Computed values

Co2 Ir1 Pd5 Pt2 in P4/mmm, No. 123 by r²SCAN → net magnetic moment μ 0.8 μ_B/atom
Au2 Ga1 Y1 in Cmcm, No. 63 by revTPSS → net magnetic moment μ 0.0 μ_B/atom